| formula | symmetry | case | method | remark | result |
|---|---|---|---|---|---|
| Mg3ZnO4 | Imm2 | (100) surface, 5.2 Å film | SevenNet-l3i5 (machine-learned potential) | - | E_surf 1.10 J m⁻² |
| Pt2In3 | - | film with its surfaces parallel to the (0001) planes, approximately 11 Å thick, with Ga on the outermost In sites | GGA-PBEsol | doubtful | workfunction 4.83 eV |
| ZnGePAs | Cc, No. 9 | - | PET-MAD-S 1.6 (machine-learned potential) | - | lowest zone-center optical phonon frequency (negative if imaginary) 85.54 cm-1 |
| NbTi3Si3Ge | Pm, No. 6 | v_Nb^{0} defect, relative to the pure elements, supercell of 32 atoms | HSE06 hybrid DFT | doubtful: it includes the strain energy of another functional's geometry | E_form 1.55 eV |